DFT results

r²SCAN+rVV10 gives ScGeSe₃ [Cmc2₁, #36] (-0.5% biaxial strain in the (010) plane) a density of states within about 0.2 eV of the Fermi level of 0.230 states/eV per atom, an energy relative to the unstrained cell of 0.471 meV/atom and a mean in-plane stress, positive in tension of -0.604 GPa.
GGA-PBEsol predicts that W2B [I4/mcm] has a density of states within about 0.2 eV of the Fermi level of 0.571 states/eV per atom.
r²SCAN predicts that ZrIrPdAl [F-43m, #216] has a density of states within about 0.2 eV of the Fermi level of 0.526 states/eV per atom, a mean Fermi velocity of 4.822 10⁵ m/s, a Drude plasma energy (mean over directions) of 4.673 eV and a resistivity times mean free path, ρλ (mean over directions) of 12.07 10⁻¹⁶ Ω m².
HSE predicts that W₆MoSn [Pm-3, #200] (on the lattice of Nb6MoSn) (remark: doubtful) has a density of states within about 0.2 eV of the Fermi level of 0.396 states/eV per atom.
GGA-PBEsol gives rock-salt indium phosphide [Fm-3m, #225] (-2.25% uniaxial strain along [111], other dimensions held) a density of states within about 0.2 eV of the Fermi level of 0.511 states/eV per atom, a mean Fermi velocity of 7.547 10⁵ m/s, an energy relative to the unstrained cell of 4.421 meV/atom and a uniaxial stress, positive in tension of -3.118 GPa.
optB88-vdW gives AgTi [P-6m2, #187] a density of states within about 0.2 eV of the Fermi level of 0.779 states/eV per atom.
WC gives In₂AsN [P4/mmm, #123] (at 2 GPa) a density of states within about 0.2 eV of the Fermi level of 0.450 states/eV per atom and a mean Fermi velocity of 5.429 10⁵ m/s.
HSE gives GdNiAs [P6₃/mmc, #194] (on the lattice of LaNiAs) a density of states within about 0.2 eV of the Fermi level of 0.280 states/eV per atom, a spin polarisation near the Fermi level of 67.35 % and a largest spin moment on one atom of 7.126 μB.
HSE predicts that Hg2SnGeAs4 [I-42m] has a density of states within about 0.2 eV of the Fermi level of 0.037 states/eV per atom.
GGA-PBEsol predicts that Pt3Pd2Cu [P-3m1] has a density of states within about 0.2 eV of the Fermi level of 1.536 states/eV per atom, a shear modulus (Hill average) of 70.72 GPa, a Young's modulus (Hill average) of 193.3 GPa, an elastic constant C11 of 379.6 GPa, an elastic constant C12 of 190.8 GPa and an elastic constant C13 of 171.9 GPa.
HSE gives IrGe [P4/nmm, #129] a density of states within about 0.2 eV of the Fermi level of 0.530 states/eV per atom and a mean Fermi velocity of 5.951 10⁵ m/s.
WC gives CoGe₂Al₆ [P-62m, #189] a density of states within about 0.2 eV of the Fermi level of 0.218 states/eV per atom.
r²SCAN predicts that Hf2TaNbGe2 [Immm] (+4.5% shear strain between [001] and [010]) has a density of states within about 0.2 eV of the Fermi level of 0.417 states/eV per atom, an energy relative to the unstrained cell of 9.588 meV/atom and a shear stress of 3.724 GPa.
r²SCAN predicts that SrAuIn₂Ge [I4mm, #107] (+1% uniaxial strain along [110]) has a density of states within about 0.2 eV of the Fermi level of 0.238 states/eV per atom, an energy relative to the unstrained cell of 0.570 meV/atom and a uniaxial stress, positive in tension of 0.740 GPa.
optB86b-vdW predicts that ScGeSbTe₄ [R3m, #160] has a density of states within about 0.2 eV of the Fermi level of 0.120 states/eV per atom.
MS0 predicts that MgNi [R-3m, #166] has a density of states within about 0.2 eV of the Fermi level of 0.731 states/eV per atom.
LAK gives FePb₂ [P4₂/mnm, #136] (remark: not the ground state) a density of states within about 0.2 eV of the Fermi level of 0.451 states/eV per atom, a spin polarisation near the Fermi level of -11.92 % and a largest spin moment on one atom of 2.958 μB.
WC gives Pd₃Zn [Pm-3m, #221] (+0.75% biaxial strain in the (001) plane) a density of states within about 0.2 eV of the Fermi level of 1.024 states/eV per atom, a mean Fermi velocity of 3.577 10⁵ m/s, an energy relative to the unstrained cell of 0.557 meV/atom and a mean in-plane stress, positive in tension of 0.652 GPa.
vdW-DF3-opt2 gives TaOs3 [Pm-3m] a density of states within about 0.2 eV of the Fermi level of 1.012 states/eV per atom and a mean Fermi velocity of 4.890 10⁵ m/s.
GGA-PBEsol gives AuGeAs [P3m1, #156] a density of states within about 0.2 eV of the Fermi level of 0.413 states/eV per atom and a mean Fermi velocity of 10.40 10⁵ m/s.
vdW-DF2 predicts that TaPt [Pmma, #51] has a density of states within about 0.2 eV of the Fermi level of 0.989 states/eV per atom and a mean Fermi velocity of 3.473 10⁵ m/s.
HSE predicts that Sc₂MoAl₃ [R-3m, #166] has a density of states within about 0.2 eV of the Fermi level of 0.524 states/eV per atom.
SG4 predicts that MgLa₃O [Pm-3m, #221] (remark: doubtful) has a density of states within about 0.2 eV of the Fermi level of 0.681 states/eV per atom.
r²SCAN+rVV10 gives RuSn2 [I4/mcm] a density of states within about 0.2 eV of the Fermi level of 0.566 states/eV per atom.
mBEEF gives Pt₅In [P-62m, #189] (+0.8% biaxial strain in the (0001) plane) a density of states within about 0.2 eV of the Fermi level of 1.063 states/eV per atom, an energy relative to the unstrained cell of 1.508 meV/atom and a mean in-plane stress, positive in tension of 2.040 GPa.
r²SCAN gives CSi₃ [P-3m1, #164] a density of states within about 0.2 eV of the Fermi level of 0.154 states/eV per atom.
vdW-DF2 gives Ba₂Mg [I4/mmm, #139] (on the lattice of Ba2Al) a density of states within about 0.2 eV of the Fermi level of 1.266 states/eV per atom and a mean Fermi velocity of 3.244 10⁵ m/s.
MS-B86bl predicts that Y3Au2In [P4/mmm] (+1% biaxial strain in the (100) plane) has a density of states within about 0.2 eV of the Fermi level of 0.584 states/eV per atom, an energy relative to the unstrained cell of 1.709 meV/atom and a mean in-plane stress, positive in tension of 1.088 GPa.
GGA-PBEsol predicts that Mg₄IrCuGe₂ [P-6m2, #187] has a density of states within about 0.2 eV of the Fermi level of 0.271 states/eV per atom, a shear modulus (Hill average) of 49.47 GPa, a Young's modulus (Hill average) of 124.7 GPa, an elastic constant C11 of 183.7 GPa, an elastic constant C12 of 96.61 GPa and an elastic constant C13 of 28.82 GPa.
vdW-DF-cx predicts that Ba₂TiTaO₆ [P4/mmm, #123] has a density of states within about 0.2 eV of the Fermi level of 0.221 states/eV per atom.
r²SCAN+SOC predicts that purple plague (AuAl₂) [Fm-3m, #225] (+1.2% biaxial strain in the (001) plane) has a density of states within about 0.2 eV of the Fermi level of 0.287 states/eV per atom and a mean Fermi velocity of 10.62 10⁵ m/s.
GGA-PBEsol gives Mg₃Rh₂Ni [Cmmm, #65] a density of states within about 0.2 eV of the Fermi level of 0.483 states/eV per atom, a shear modulus (Hill average) of 60.13 GPa, a Young's modulus (Hill average) of 154.1 GPa, a Drude plasma energy (mean over directions) of 5.518 eV, a resistivity times mean free path, ρλ (mean over directions) of 10.31 10⁻¹⁶ Ω m² and a Poisson's ratio (Hill average) of 0.281.